First-principles data

compound & symmetry & system & method & remark & result \\
\hline
A15 niobium-tin & Pm-3n & substitutional nickel on the tin site, 1 in 8 & DFT-PBEsol & - & substitution energy 1.2 eV \\
GaZnFe$_4$(100) & C2/m & 14.0 Å film & MACE-MPA-0 (machine-learned potential) & - & surface energy 2.2 J/m² \\
Cu$_6$AgCo & P4/mmm & substitutional nickel on the cobalt site, 1 in 4 & DFT-r2SCAN & - & density of states within about 0.4 eV of the Fermi level 0.339 states/eV per atom; spin polarisation near the Fermi level -15.03 %; net spin moment of the cell 4.823 μB; largest spin moment on one atom 1.788 μB \\
IrLa$_2$Ca$_2$ & P2/m & substitutional platinum on the iridium site, 1 in 6 & DFT-PBEsol & - & density of states within about 0.4 eV of the Fermi level 0.993 states/eV per atom \\
Pd$_4$SrSi$_2$(001) & P4$_2$/mnm & 3.8 Å film & r2SCAN+SOC & - & work function 3.6 eV \\
RbPbAs & P63mc & neutral Rb vacancy, 24-atom cell, from the pure elements & SevenNet-l3i5+D3(BJ) (machine-learned potential) & - & defect formation energy 1.3 eV \\
PbHf$_3$ & Pm-3m & - & optB88-vdW & - & volume 23 Å³ per atom \\
CaPbSn2O6 & Amm2 & neutral O interstitial, 30-atom cell, from the pure elements & DFT-r2SCAN & - & defect formation energy 0.6 eV \\
ordered ScTe$_{0.5}$Se$_{0.5}$ & R-3m & - & DFT-PBEsol & without LO-TO splitting & top optical phonon 257 cm⁻¹ \\
Mg$_6$SSe$_5$ & C2/m & substitutional antimony on the sulfur site, 1 in 4 & r2SCAN+D3(BJ) & - & net spin moment of the cell 1 μB; largest spin moment on one atom 0.346 μB \\
InScZn$_2$K$_2$Cl$_{12}$ & C2 & - & PET-MAD-S 1.6 (machine-learned potential) & - & transverse speed of sound in a polycrystal 1.892 km/s; elastic Debye temperature 207.5 K \\
Al$_2$Pd & Pnma & substitutional lithium on the palladium site, 1 in 8 & DFT-r2SCAN & - & density of states within about 0.4 eV of the Fermi level 0.231 states/eV per atom \\
Cd2HgO3 & Imm2 & (010) surface, 5.4 Å film & HISS+SOC & - & calculated smallest direct gap 1.891 eV \\
CsZn4P2As & P4/mmm & Al substituting for Zn, 1 in 16 & DFT-r2SCAN & - & lattice constant a 4.148 Å; lattice constant c 10.36 Å; mean distance from the doped site to its 8 nearest neighbours 2.730 Å; change in volume per atom 0.748 % \\
PtTl$_2$Cl$_4$Br$_2$ & I4/mmm & substitutional antimony on the platinum site, 1 in 4 & DFT-r2SCAN & - & substitution energy -0.6 eV \\
GaNiY(010) & Pnma & 4.2 Å film & DFT-HSE06 & - & density of states within about 0.2 eV of the Fermi level 0.530 states/eV per atom \\
NbSe$_5$ & Cmcm & two-dimensional crystal, 3 layers & HISS & - & calculated band gap 0.0 eV \\
Nb$_4$SrLi$_3$O$_{12}$ & Im-3 & neutral vacant lithium site, 40-atom cell & r2SCAN-L & - & density of states within about 0.4 eV of the Fermi level 0.120 states/eV per atom \\
high-pressure delta-vanadium pentoxide & - & substitutional rhenium on the vanadium site, 1 in 8 & DFT-PBEsol & doubtful & substitution energy 2.4 eV \\
CuPdLa$_2$Ge$_2$ & P-6m2 & - & DFT (LDA) & doubtful: it includes the strain energy of another functional's geometry & energy of formation -0.8 eV per atom \\
Y3Pd2Zn & P-3m1 & neutral Y vacancy (next to 7 Pd, 6 Y and 1 Zn), 36-atom cell & DFT-r2SCAN & - & mean outward shift of the defect site's first shell of neighbours 0.031 Å; largest shift of a host atom 0.530 Å \\
Fe$_2$Ba$_3$O$_8$ & R-3m & - & PBEsol+DMFT & - & largest lasting moment of a d shell in the paramagnet 0.968 μB; largest instantaneous moment of a d shell 1.748 μB \\
Ga$_2$Te$_5$ (digallium pentatelluride) & I4/m & substitutional iridium on the tellurium site (3-fold site), 1 in 20 & PET-OMat-S (machine-learned potential) & - & substitution energy 2.3 eV \\
FeZr$_3$Hf$_3$Se$_2$ & P31m & - & r2SCAN+rVV10 & - & calculated band gap 0.0 eV \\